{"formula": "Ba4Ge2O", "sg": "P21/m, No. 11", "case": "Ge-site Al (Al_Ge) (site 1 of 2), 1 out of 8", "xc": "r2SCAN meta-GGA", "ΔE_sub [eV]": 1.2}